Crystal & Symmetry & System & Method & Work function φ [eV] \\
\hline
La2YNi2B2N3 & I4/mmm & (100) surface, 3.6 Å film & vdW-DF2 & 3.3 \\